DFT results

Compound  Space group  System  Functional  Remark  Result
NbNi2  I4/mmm  -  AM05  -  density of states within about 0.4 eV of the Fermi level 0.633 states/eV per atom
Zr<sub>2</sub>V<sub>3</sub>Al  R-3m  Va<sub>Al</sub><sup>0</sup>, 24-atom supercell, elemental reference states  r²SCAN  -  formation energy 3.91 eV
Fe<sub>2</sub>Co<sub>2</sub>PtNi<sub>3</sub>  Pmm2  O<sub>i</sub><sup>0</sup>, supercell size: 32 atoms  r2SCAN+rVV10  -  density of states within about 0.4 eV of the Fermi level 0.605 states/eV per atom; spin polarisation near the Fermi level -58.62 %; net spin moment of the cell 49.46 μB; largest spin moment on one atom 3.220 μB
Mg<sub>3</sub>CdSn<sub>2</sub>O<sub>8</sub>  C2/m  -  r²SCAN  -  lattice constant a 10.63 Å; lattice constant b 6.279 Å; lattice constant c 6.172 Å
stannite Cu2CdGeSe4  I-42m  -  r2SCAN0  -  calculated gap between filled and empty levels 1.681 eV
IrPtSi  F-43m  neutral Si interstitial, 48-atom cell  HISS  -  density of states within about 0.4 eV of the Fermi level 0.188 states/eV per atom
TiTa2W8  -  (001) film, about 14 Å thick (on the ordered crystal's own axes), with Nb for the outermost W  HSEsol  -  density of states within about 0.2 eV of the Fermi level 0.553 states/eV per atom
La<sub>10</sub>Ag<sub>8</sub>ZnCu  I4/mmm  -  HSE  -  density of states within about 0.4 eV of the Fermi level 0.783 states/eV per atom
orthorhombic ZnSiN<sub>2</sub>  Pna2<sub>1</sub>  Rh<sub>Zn</sub>, on 1 of 8 sublattice sites  SCAN+rVV10  doubtful: it includes the strain energy of another functional's geometry  substitution energy 3.51 eV
Y2GeO5  C2/c  Cu substituting for Ge, 1 in 4  r²SCAN  -  net spin moment of the cell 3 μB; largest spin moment on one atom 1.059 μB
Ba2Hf2ZrO8  C2/m  -  GGA-PBEsol  -  volume 16.1 Å³/atom
Co<sub>2</sub>AuS<sub>4</sub>  I4<sub>1</sub>/amd  -  MS-B86bl  -  density of states within about 0.4 eV of the Fermi level 0.375 states/eV per atom
MgPdGa  I4mm  -  rMS-RPBEl  doubtful: it includes the strain energy of another functional's geometry  formation energy -0.60 eV/atom
Hf<sub>2</sub>W<sub>2</sub>C<sub>3</sub>Si  P6<sub>3</sub>/mmc  -  r²SCAN  -  density of states within about 0.4 eV of the Fermi level 0.338 states/eV per atom
LiHSe  Cc  Vac<sub>Li</sub><sup>0</sup>, supercell size: 72 atoms  DFT-LDA  doubtful  net spin moment of the cell 0.102 μB; largest spin moment on one atom 0.020 μB
Si<sub>3</sub>C<sub>2</sub>Ge  Pmn2<sub>1</sub>  C<sub>i</sub><sup>0</sup>, supercell size: 24 atoms  r²SCAN  -  largest shift of a host atom 1.200 Å
RbFeS<sub>2</sub>O<sub>8</sub>  P-3  Fe<sub>S</sub><sup>0</sup>, supercell size: 36 atoms  r2SCAN+rVV10  not the ground state  net spin moment of the cell 17 μB; largest spin moment on one atom 4.057 μB
Ta<sub>3</sub>Mn(1 1 0)  P4/mmm  6.6 Å thick film  HSE  -  work function 4.73 eV
HfMoO<sub>4</sub>  Cmmm  -  r2SCAN+D3(BJ)-ATM  -  spin polarisation near the Fermi level 99.98 %; largest spin moment on one atom 1.336 μB
CaLaCuSe2Te  Cmcm  Zn substituting for Cu, 1 in 6  r²SCAN  -  lattice constant a 4.153 Å; lattice constant b 13.77 Å; lattice constant c 11.81 Å; mean distance from the doped site to its 4 nearest neighbours 2.547 Å; change in volume per atom 0.815 %
BaAgBi(1 0 0)  P4/nmm  5.0 Å thick film  r²SCAN  -  surface energy 0.56 J/m2
Zr<sub>3</sub>Ga<sub>5</sub>  Cmcm  -  r²SCAN  -  lattice constant a 8.864 Å; lattice constant b 7.099 Å; lattice constant c 9.019 Å
Al<sub>2</sub>SbBi  -  (110) surface slab, t ≈ 9 Å, outermost Bi atoms replaced with As  r²SCAN  -  ionization potential 5.04 eV
MgAg<sub>3</sub>ZnGa(1 0 0)  P2<sub>1</sub>/m  14.8 Å thick film  HISS  doubtful  density of states within about 0.2 eV of the Fermi level 0.282 states/eV per atom